DFT results

According to HSE, BaAgCuGeS4 (space group C2, monoclinic) (carriers: holes) has a minimum effective mass of holes over all directions at the HSE06 level of 0.50 m_0, a m_h* in the heaviest direction (HSE06) of 0.79 m_0, an assured valence-band density of states effective mass at the HSE06 level of 0.63 m_0, a hole Fermi surface complexity factor (HSE06) of 1.0, an assured N_v*K* for holes (HSE06) of 1.0 and a min[E_VB1(k) − E_VB2(k)] for the top two valence bands near the VBM (HSE06) of 1.28 eV.

At the r²SCAN level, Y4GaO6(AsO4) (space group Cc, monoclinic) shows an incompressibility of 78 GPa.

At the r²SCAN+rVV10 level, HfRuTe(110) surface (space group F-43m, cubic) shows a surface energy γ of 1.69 J m⁻².

At the r²SCAN+U level, KCo2O4 (space group Pmmn, orthorhombic) shows a maximum magnetic moment on an individual atom of 1.05 μ_B, a magnetization of 0.00 T and an energy change from FM to the most stable non-FM ordering of -21 meV per magnetic atom.

According to r²SCAN, HfAuIn (space group P-62m, hexagonal) has a formation energy of the most stable exchange antisite pair of 0.87 eV.

According to r²SCAN, Mn3TiN4 (space group Pm-3m) has a V/N of 9.3 Å3/atom.

According to r²SCAN, Ba2La5As3S4 (space group I4/mmm) has a magnetization M of 0.00 Bohr magnetons per atom.

According to r²SCAN, Zr3WOs3(10-11) surface (space group R-3, rhombohedral) has a surface energy γ of 2.57 J m⁻².

At the Boltzmann equation in PET-MAD, on a structure that the potential relaxed and DFT didn't level, Y2Al2C3 (space group R-3m) (temperature: 300) (remark: without scattering by electrons) shows a mean LTC at room temperature (phonon Boltzmann equation, machine-learned force field) of 19.03 W/(m·K), a κ_L along the highest-κ_L direction (BTE, MLIP, 300 K) of 22.56 W/(m·K), a smallest principal value of the MLIP-based BTE lattice thermal conductivity tensor at room temperature of 11.98 W/(m·K), a ratio of largest to smallest principal lattice thermal conductivity at room temperature from the phonon Boltzmann equation with a machine-learnt potential of 1.88, a κ_L,avg (300 K, isotopically pure, BTE, MLIP) of 19.05 W/(m·K) and a κ_lat (a axis, 300 K, MLIP-BTE) of 22.56 W/(m·K).

At the r²SCAN level, InZr4N5 (space group R-3m, rhombohedral) shows a formation enthalpy of -1.54 eV atom⁻¹.

According to the study of a defect in HSE06 (on r²SCAN's structures), indium on the zinc site in wülfingite (Zn(OH)2) has a donor level below the CBM (HSE06) of 0.68 eV, an acceptor transition level of the defect above the valence band maximum (HSE06) of 4.23 eV and a HSE06 depth of the defect's deepest level from the nearer band edge of 0.68 eV.

At the r²SCAN level, La3CSb (space group Pnma, orthorhombic) shows a V/N of 27.8 Å3/atom.